First-principles data

crystal & space group & functional & V/N [A^3/atom] \\
\hline
FeSrNaH6 & No. 216 & DFT-r2SCAN & 10.8 \\
spinel VMn2O4 & - & DFT-r2SCAN & 11.1 \\